DFT results

Q: What does HSE06 hybrid DFT give for LaRh₂CoGa₄ (11-20) [R-3m] (8.3 Å film) (remark: doubtful: it includes the strain energy of another functional's geometry)?
A: The surface energy γ is 1.45 J/m².

Task: estimate the r2SCAN meta-GGA result for PtPd₃ (11-20) [P-6m2] (5.5 Å film).
Answer: surface energy γ 1.87 J/m²

Task: estimate the SevenNet-0 (machine-learned potential) result for VPd₂Cu (110) [P4/mmm] (9.6 Å film).
Answer: surface energy γ 1.50 J/m²

Task: estimate the TM result for Ti₂WNi (110) [P4/mmm] (4.4 Å film) (remark: doubtful: it includes the strain energy of another functional's geometry).
Answer: surface energy γ 2.65 J/m²

Task: estimate the GGA-PBEsol result for MnFeAl (100) [I4mm] (9.3 Å film) (remark: doubtful).
Answer: surface energy γ 2.88 J/m²

Q: What does PET-MAD-S 1.6 (machine-learned potential) give for Pd₂CuAl (100) [I4/mmm] (12.0 Å film)?
A: The surface energy γ is 1.67 J/m².

Task: estimate the r²SCAN+D3(BJ)-ATM result for Mg₄Pd₂Ag₃ (10-10) [P-3m1] (11.7 Å film).
Answer: surface energy γ 1.40 J/m²

Task: estimate the SOGGA result for Rh₄Co (001) [C2/m] (11.2 Å film) (remark: doubtful: it includes the strain energy of another functional's geometry).
Answer: surface energy γ 2.91 J/m²